Relaxed structures from a DFT study of interstitial C at the Frank partial of interstitial type in C (Fd-3m)

They can include metastable forms and reference structures, such as a clean host or a free molecule. Learned potentials proposed many of the starting structures, and made any amorphous part.

The defect in the dipole's cell (C625, charge -1, net moment 1 μB), relaxed in r2SCAN:
625
Lattice="13.1884 -13.3421 0.0001 13.2961 13.3421 0.0001 0 0 10.0687" pbc="T T T"
C 16.673 -8.163 0.003
C 16.7 -6.641 0.025
C 12.284 -6.461 0.008
C 18.186 -6.275 0.047
C 9.33 -6.064 0.004
C 13.761 -5.963 0.019
C 9.314 -4.499 0.026
C 13.775 -4.42 0.042
C 10.793 -3.913 0.042
C 18.249 2.134 0.014
C 15.322 2.379 0.05
C 15.311 3.95 0.03
C 12.337 4.429 0.042
C 16.785 4.567 0.016
C 12.346 5.97 0.019
C 7.927 6.238 0.049
C 13.821 6.479 0.004
C 9.408 6.621 0.029
C 9.435 8.15 0.008
C 18.211 -4.724 0.059
C 19.699 -4.371 0.066
C 15.273 -3.956 0.053
C 19.758 -2.828 0.072
C 15.308 -2.375 0.075
C 10.786 -2.344 0.072
C 7.783 -1.937 0.082
C 16.835 -1.912 0.083
C 12.294 -1.815 0.076
C 12.303 -0.246 0.1
C 16.751 -0.17 0.09
C 13.802 0.263 0.091
C 18.033 0.672 0.053
C 13.818 1.835 0.067
C 9.321 1.921 0.121
C 10.822 2.39 0.089
C 6.37 2.737 0.09
C 10.843 3.955 0.06
C 6.425 4.314 0.069
C 7.901 4.68 0.066
C 19.103 -0.209 0.164
C 9.329 0.306 0.185
C 7.853 -0.165 0.291
C 5.329 -0.898 1.01
C 3.874 -0.719 1.077
C 3.864 0.715 1.099
C 20.874 0.963 1.128
C 12.997 -12.575 1.172
C 15.846 -10.586 1.21
C 11.585 -10.526 1.205
C 13.006 -10.007 1.214
C 8.639 -8.683 1.229
C 13.013 -8.493 1.238
C 10.092 -8.06 1.239
C 14.474 -8.015 1.249
C 7.135 -6.29 1.244
C 7.117 -4.738 1.246
C 4.119 -3.126 1.192
C 21.957 -3.118 1.24
C 23.452 -2.756 1.22
C 5.549 -2.383 1.184
C 23.595 -1.256 1.174
C 22.277 -0.703 1.151
C 22.293 0.746 1.154
C 2.53 1.259 1.151
C 24.915 1.28 1.175
C 20.57 2.432 1.211
C 4.155 3.111 1.226
C 21.989 3.163 1.209
C 18.99 4.791 1.248
C 18.973 6.338 1.243
C 16.011 8.094 1.232
C 13.091 8.506 1.236
C 17.471 8.722 1.22
C 13.097 10.02 1.212
C 14.517 10.544 1.195
C 14.488 12.078 1.16
C 13.108 12.587 1.172
C 17.394 -8.734 1.259
C 18.915 -6.868 1.307
C 10.074 -6.53 1.259
C 14.493 -6.493 1.272
C 15.979 -6.065 1.286
C 11.544 -5.961 1.271
C 20.421 -4.966 1.308
C 16.006 -4.513 1.307
C 11.541 -4.414 1.294
C 17.497 -4.105 1.32
C 8.568 -4.029 1.289
C 13.035 -3.894 1.304
C 8.537 -2.413 1.329
C 13.046 -2.337 1.326
C 10.038 -1.829 1.342
C 14.56 -1.836 1.335
C 11.566 1.85 1.347
C 16.064 1.884 1.329
C 13.074 2.353 1.327
C 17.551 2.527 1.311
C 13.078 3.909 1.304
C 8.622 4.086 1.333
C 17.527 4.104 1.289
C 14.568 4.44 1.289
C 10.11 4.507 1.315
C 5.698 4.925 1.307
C 14.562 5.986 1.267
C 10.133 6.057 1.291
C 11.615 6.496 1.274
C 16.03 6.57 1.254
C 7.203 6.832 1.31
C 11.632 8.019 1.251
C 8.719 8.719 1.266
C 17.55 -2.503 1.352
C 19.07 -2.181 1.436
C 14.555 -0.257 1.355
C 10.064 -0.233 1.405
C 11.561 0.277 1.37
C 16.046 0.276 1.366
C 7.087 2.09 1.419
C 8.585 2.496 1.371
C 19.168 -0.609 1.671
C 7.121 0.435 1.664
C 5.731 -0.065 2.159
C 20.456 0.042 2.241
C 4.634 1.047 2.346
C 13.67 -12.063 2.435
C 3.353 -2.722 2.438
C 3.247 -1.237 2.368
C 21.524 -1.049 2.4
C 1.857 -0.749 2.406
C 24.265 -0.749 2.436
C 1.852 0.758 2.414
C 24.266 0.765 2.436
C 22.891 1.258 2.419
C 12.441 12.073 2.44
C 13.71 -10.526 2.467
C 10.867 -10.027 2.47
C 15.153 -10.048 2.475
C 10.838 -8.524 2.492
C 15.191 -8.55 2.502
C 16.674 -8.159 2.52
C 12.286 -7.985 2.502
C 7.869 -6.73 2.503
C 16.704 -6.633 2.541
C 12.286 -6.459 2.524
C 9.33 -6.065 2.521
C 13.763 -5.96 2.535
C 9.314 -4.5 2.543
C 6.381 -4.308 2.491
C 6.322 -2.753 2.478
C 21.264 -2.529 2.5
C 18.344 1.99 2.547
C 4.863 2.516 2.478
C 22.757 2.747 2.46
C 19.789 2.791 2.484
C 19.729 4.35 2.496
C 16.79 4.554 2.54
C 21.188 5.076 2.492
C 12.346 5.969 2.537
C 16.773 6.109 2.519
C 13.821 6.478 2.522
C 9.408 6.621 2.547
C 18.239 6.772 2.5
C 13.818 8.003 2.499
C 9.437 8.149 2.526
C 18.215 8.304 2.486
C 10.917 8.55 2.508
C 15.266 8.552 2.485
C 10.955 10.05 2.483
C 15.238 10.052 2.459
C 12.396 10.535 2.469
C 18.188 -6.266 2.562
C 18.217 -4.705 2.576
C 13.776 -4.419 2.557
C 19.702 -4.358 2.591
C 15.273 -3.953 2.568
C 10.794 -3.913 2.558
C 19.764 -2.802 2.616
C 15.3 -2.385 2.591
C 10.787 -2.344 2.588
C 7.783 -1.938 2.598
C 16.805 -1.923 2.609
C 12.297 -1.815 2.591
C 16.811 -0.301 2.642
C 12.308 -0.248 2.617
C 13.814 0.262 2.61
C 13.822 1.832 2.59
C 9.321 1.92 2.638
C 10.823 2.389 2.606
C 15.325 2.374 2.58
C 6.37 2.737 2.607
C 15.314 3.945 2.555
C 10.843 3.954 2.578
C 6.425 4.314 2.586
C 12.337 4.429 2.56
C 7.901 4.68 2.583
C 7.928 6.239 2.567
C 18.3 0.132 2.714
C 9.329 0.306 2.702
C 7.853 -0.165 2.808
C 5.329 -0.898 3.527
C 3.874 -0.719 3.595
C 3.864 0.715 3.617
C 22.243 0.729 3.641
C 20.785 0.897 3.57
C 12.999 -12.575 3.697
C 15.846 -10.585 3.727
C 11.586 -10.527 3.725
C 13.006 -10.007 3.732
C 8.634 -8.692 3.745
C 4.119 -3.126 3.709
C 23.453 -2.757 3.741
C 5.549 -2.383 3.701
C 23.588 -1.256 3.697
C 22.261 -0.711 3.664
C 2.53 1.26 3.669
C 24.918 1.279 3.7
C 20.556 2.4 3.712
C 4.155 3.111 3.743
C 21.985 3.148 3.724
C 16.011 8.095 3.748
C 17.47 8.722 3.736
C 13.097 10.019 3.731
C 14.518 10.544 3.714
C 14.489 12.078 3.681
C 13.11 12.587 3.695
C 17.394 -8.733 3.776
C 13.013 -8.493 3.755
C 10.091 -8.064 3.755
C 14.474 -8.015 3.766
C 18.914 -6.866 3.823
C 10.073 -6.533 3.775
C 14.493 -6.494 3.789
C 7.136 -6.293 3.76
C 15.978 -6.065 3.802
C 11.544 -5.962 3.787
C 20.419 -4.963 3.825
C 7.117 -4.739 3.762
C 16.002 -4.515 3.823
C 11.54 -4.415 3.811
C 17.492 -4.105 3.838
C 8.568 -4.029 3.805
C 13.033 -3.896 3.821
C 21.96 -3.121 3.758
C 8.537 -2.414 3.845
C 13.043 -2.339 3.843
C 16.088 1.847 3.839
C 13.076 2.35 3.846
C 17.586 2.436 3.82
C 13.079 3.907 3.822
C 8.622 4.085 3.85
C 17.543 4.07 3.792
C 14.569 4.438 3.807
C 10.11 4.507 3.832
C 18.994 4.778 3.761
C 5.698 4.926 3.822
C 14.562 5.985 3.784
C 10.133 6.056 3.809
C 18.974 6.333 3.758
C 11.615 6.496 3.792
C 16.031 6.57 3.769
C 7.203 6.833 3.826
C 11.632 8.019 3.77
C 13.091 8.506 3.754
C 8.719 8.718 3.785
C 17.532 -2.509 3.869
C 19.033 -2.125 3.927
C 10.038 -1.83 3.858
C 14.555 -1.844 3.852
C 14.566 -0.268 3.87
C 10.064 -0.234 3.921
C 16.073 0.241 3.888
C 11.562 0.276 3.886
C 11.567 1.849 3.864
C 7.086 2.09 3.936
C 8.585 2.495 3.887
C 18.995 -0.449 4.175
C 7.121 0.435 4.181
C 5.731 -0.065 4.676
C 20.369 0.064 4.714
C 3.248 -1.237 4.886
C 21.466 -1.048 4.899
C 1.858 -0.749 4.925
C 1.852 0.758 4.934
C 24.239 0.762 4.948
C 4.634 1.047 4.863
C 22.846 1.251 4.926
C 13.669 -12.064 4.955
C 13.709 -10.527 4.985
C 10.86 -10.032 4.987
C 15.152 -10.049 4.992
C 15.19 -8.551 5.019
C 10.834 -8.527 5.009
C 16.673 -8.161 5.036
C 12.284 -7.988 5.019
C 7.869 -6.731 5.019
C 12.283 -6.462 5.041
C 9.33 -6.066 5.037
C 6.381 -4.308 5.008
C 6.322 -2.753 4.995
C 3.353 -2.722 4.956
C 21.245 -2.528 5.009
C 24.25 -0.749 4.956
C 4.862 2.516 4.995
C 22.744 2.741 4.975
C 19.784 2.78 5.001
C 19.73 4.346 5.008
C 16.795 4.547 5.043
C 21.187 5.073 5.007
C 16.774 6.107 5.024
C 13.821 6.479 5.038
C 18.24 6.771 5.013
C 13.818 8.004 5.016
C 9.436 8.148 5.043
C 18.215 8.304 5.001
C 10.915 8.55 5.026
C 15.266 8.552 5.001
C 10.952 10.051 5.002
C 15.238 10.052 4.976
C 12.393 10.536 4.987
C 12.432 12.074 4.96
C 16.701 -6.637 5.057
C 18.185 -6.27 5.076
C 13.759 -5.964 5.052
C 18.211 -4.711 5.089
C 9.314 -4.501 5.06
C 13.771 -4.424 5.074
C 19.691 -4.352 5.093
C 15.266 -3.961 5.086
C 10.793 -3.915 5.075
C 19.739 -2.778 5.116
C 15.289 -2.395 5.11
C 10.786 -2.345 5.105
C 7.783 -1.938 5.115
C 16.789 -1.939 5.135
C 12.294 -1.818 5.108
C 12.307 -0.25 5.131
C 13.815 0.257 5.125
C 13.827 1.827 5.104
C 18.333 1.986 5.1
C 10.822 2.389 5.122
C 15.34 2.36 5.095
C 6.37 2.737 5.124
C 15.32 3.938 5.065
C 10.843 3.954 5.094
C 6.425 4.313 5.102
C 12.337 4.429 5.076
C 7.901 4.679 5.099
C 12.346 5.97 5.053
C 7.927 6.236 5.082
C 9.408 6.62 5.064
C 16.782 -0.312 5.197
C 9.329 0.305 5.218
C 9.321 1.92 5.154
C 7.853 -0.165 5.324
C 18.246 0.128 5.325
C 5.33 -0.898 6.044
C 3.875 -0.719 6.112
C 3.865 0.715 6.134
C 20.742 0.91 6.102
C 12.988 -12.575 6.212
C 15.846 -10.586 6.244
C 11.578 -10.529 6.241
C 13.002 -10.009 6.249
C 4.119 -3.127 6.226
C 5.549 -2.383 6.218
C 23.557 -1.252 6.21
C 22.214 -0.71 6.177
C 22.2 0.728 6.156
C 2.53 1.259 6.186
C 24.899 1.277 6.214
C 20.546 2.413 6.237
C 21.976 3.151 6.241
C 13.095 10.02 6.248
C 14.516 10.544 6.231
C 14.485 12.078 6.198
C 13.103 12.587 6.212
C 8.632 -8.689 6.261
C 17.393 -8.735 6.292
C 13.009 -8.496 6.272
C 10.088 -8.065 6.272
C 14.47 -8.019 6.283
C 18.913 -6.872 6.337
C 10.072 -6.533 6.292
C 14.488 -6.499 6.306
C 7.136 -6.29 6.276
C 15.972 -6.073 6.319
C 11.541 -5.965 6.304
C 20.416 -4.973 6.331
C 7.117 -4.738 6.278
C 15.993 -4.528 6.339
C 11.537 -4.418 6.328
C 8.568 -4.029 6.322
C 13.028 -3.901 6.338
C 21.95 -3.121 6.273
C 23.441 -2.755 6.255
C 17.59 2.487 6.343
C 4.154 3.11 6.26
C 13.078 3.908 6.335
C 17.534 4.092 6.295
C 14.569 4.44 6.318
C 10.11 4.507 6.349
C 18.995 4.79 6.273
C 5.697 4.923 6.338
C 14.562 5.986 6.297
C 10.132 6.057 6.326
C 18.974 6.337 6.271
C 11.615 6.497 6.309
C 16.031 6.57 6.28
C 7.202 6.828 6.335
C 11.631 8.019 6.287
C 16.012 8.094 6.262
C 13.09 8.506 6.271
C 8.714 8.716 6.299
C 17.471 8.722 6.252
C 17.483 -4.123 6.352
C 17.516 -2.54 6.381
C 8.537 -2.414 6.362
C 13.037 -2.344 6.36
C 19.031 -2.162 6.417
C 14.542 -1.854 6.371
C 10.038 -1.83 6.375
C 14.549 -0.271 6.39
C 10.063 -0.234 6.437
C 16.048 0.228 6.42
C 11.559 0.276 6.401
C 11.565 1.849 6.379
C 16.089 1.853 6.366
C 13.073 2.351 6.358
C 8.585 2.496 6.404
C 8.622 4.085 6.367
C 7.086 2.09 6.453
C 18.953 -0.519 6.684
C 7.121 0.435 6.698
C 5.731 -0.065 7.193
C 20.307 0.054 7.254
C 3.248 -1.238 7.402
C 21.428 -1.048 7.427
C 1.857 -0.75 7.441
C 1.851 0.757 7.448
C 4.635 1.047 7.38
C 22.824 1.251 7.442
C 13.667 -12.064 7.468
C 13.707 -10.528 7.501
C 15.151 -10.05 7.509
C 10.855 -10.034 7.504
C 15.188 -8.554 7.536
C 10.831 -8.529 7.526
C 12.28 -7.99 7.536
C 7.873 -6.724 7.536
C 6.381 -4.308 7.525
C 6.323 -2.753 7.512
C 3.354 -2.722 7.472
C 21.235 -2.539 7.527
C 24.232 -0.747 7.469
C 24.223 0.762 7.463
C 4.863 2.516 7.512
C 22.735 2.742 7.492
C 19.771 2.833 7.52
C 19.744 4.378 7.526
C 21.188 5.088 7.525
C 16.77 6.114 7.539
C 18.239 6.774 7.529
C 13.818 8.003 7.532
C 18.216 8.304 7.518
C 10.913 8.552 7.542
C 15.266 8.55 7.518
C 10.947 10.054 7.517
C 15.238 10.051 7.493
C 12.388 10.537 7.503
C 12.421 12.075 7.474
C 16.671 -8.165 7.553
C 16.697 -6.644 7.574
C 12.28 -6.466 7.558
C 18.182 -6.279 7.593
C 9.33 -6.063 7.555
C 13.753 -5.971 7.57
C 18.206 -4.733 7.602
C 9.315 -4.499 7.577
C 13.764 -4.434 7.592
C 19.694 -4.386 7.592
C 15.251 -3.98 7.604
C 10.793 -3.914 7.593
C 19.744 -2.854 7.605
C 15.271 -2.423 7.627
C 10.785 -2.345 7.623
C 16.75 -1.995 7.649
C 7.783 -1.938 7.632
C 12.292 -1.817 7.626
C 12.3 -0.248 7.647
C 13.795 0.259 7.638
C 13.815 1.833 7.616
C 18.365 2.16 7.593
C 10.822 2.39 7.639
C 15.32 2.378 7.599
C 6.37 2.737 7.641
C 10.843 3.954 7.611
C 15.311 3.95 7.576
C 6.425 4.313 7.62
C 12.337 4.429 7.592
C 16.785 4.568 7.553
C 7.901 4.68 7.616
C 12.346 5.969 7.57
C 7.927 6.238 7.598
C 13.821 6.479 7.554
C 9.407 6.622 7.581
C 9.433 8.15 7.56
C 16.727 -0.36 7.711
C 9.329 0.306 7.736
C 9.321 1.92 7.672
C 7.853 -0.165 7.842
C 18.185 -0.193 7.897
C 5.329 -0.898 8.561
C 3.875 -0.719 8.629
C 12.991 -12.575 8.722
C 4.119 -3.127 8.743
C 5.549 -2.383 8.735
C 23.548 -1.246 8.727
C 22.198 -0.701 8.7
C 3.865 0.715 8.65
C 22.184 0.736 8.679
C 20.707 0.928 8.664
C 2.53 1.259 8.702
C 24.905 1.278 8.723
C 14.516 10.544 8.747
C 14.486 12.077 8.711
C 13.104 12.587 8.722
C 15.846 -10.586 8.761
C 11.58 -10.528 8.755
C 13.002 -10.01 8.765
C 8.632 -8.685 8.78
C 17.393 -8.735 8.81
C 13.009 -8.497 8.789
C 10.088 -8.063 8.79
C 14.468 -8.021 8.801
C 10.072 -6.531 8.81
C 14.485 -6.504 8.824
C 7.136 -6.287 8.794
C 15.965 -6.082 8.838
C 11.542 -5.963 8.823
C 7.117 -4.737 8.796
C 11.538 -4.416 8.846
C 8.568 -4.028 8.84
C 21.949 -3.114 8.792
C 23.438 -2.751 8.772
C 16.06 1.884 8.844
C 20.534 2.43 8.755
C 17.56 2.574 8.812
C 4.154 3.11 8.777
C 21.975 3.157 8.76
C 17.517 4.125 8.814
C 14.567 4.442 8.836
C 18.993 4.802 8.792
C 14.561 5.987 8.816
C 10.132 6.057 8.843
C 18.974 6.343 8.792
C 11.615 6.497 8.826
C 16.03 6.57 8.801
C 11.631 8.019 8.803
C 16.012 8.094 8.781
C 13.09 8.506 8.787
C 8.714 8.72 8.819
C 17.471 8.721 8.77
C 13.095 10.02 8.763
C 18.913 -6.87 8.857
C 20.418 -4.97 8.852
C 15.985 -4.546 8.859
C 17.465 -4.157 8.873
C 13.03 -3.899 8.857
C 17.509 -2.612 8.888
C 8.537 -2.413 8.88
C 13.039 -2.342 8.881
C 19.04 -2.313 8.877
C 10.038 -1.829 8.893
C 14.545 -1.847 8.887
C 14.528 -0.261 8.898
C 11.558 0.277 8.92
C 15.992 0.256 8.898
C 11.564 1.85 8.897
C 13.071 2.353 8.876
C 8.585 2.496 8.922
C 13.077 3.909 8.853
C 8.622 4.086 8.884
C 10.11 4.507 8.866
C 5.698 4.924 8.857
C 7.202 6.83 8.857
C 18.855 -0.882 8.956
C 10.063 -0.233 8.955
C 7.087 2.09 8.971
C 7.121 0.435 9.215
C 5.731 -0.065 9.71
C 3.247 -1.238 9.919
C 4.634 1.047 9.897
C 13.669 -12.064 9.983
C 13.708 -10.527 10.017
C 10.862 -10.029 10.02
C 15.152 -10.049 10.026
C 10.836 -8.525 10.043
C 6.381 -4.307 10.043
C 6.322 -2.753 10.03
C 3.354 -2.722 9.989
C 21.464 -1.019 9.982
C 1.857 -0.75 9.956
C 24.25 -0.747 9.978
C 20.445 0.214 9.968
C 1.851 0.757 9.964
C 24.246 0.765 9.971
C 22.86 1.258 9.956
C 4.863 2.516 10.03
C 22.747 2.748 10.006
C 19.773 2.816 10.038
C 19.726 4.362 10.048
C 21.186 5.081 10.044
C 18.215 8.305 10.037
C 15.266 8.55 10.036
C 10.95 10.053 10.032
C 15.238 10.051 10.01
C 12.392 10.536 10.018
C 12.432 12.075 9.984
C 15.189 -8.553 10.054
C 12.284 -7.986 10.054
C 7.869 -6.727 10.055
C 21.242 -2.52 10.052
C 16.77 6.114 10.067
C 18.239 6.775 10.051
C 13.818 8.003 10.05
C 10.914 8.551 10.057
